DFT results

We ran DFT (PBEsol) on the point defect Be_{Co} in fluorite-type CoSi2 (Fm-3m) (remark: not checked against measurements) and found that its isotropic elastic dipole (positive for lattice expansion) is -0.5 eV.